Within r2SCAN, LaRuGa₂ (#11) is found to have a volume-normalized absorption cross section of a small nanosphere in water (400–700 nm) of 13 μm²/μm³ and a volume-normalized absorption cross section of a small nanosphere in water (700–1350 nm) of 4.5 μm²/μm³.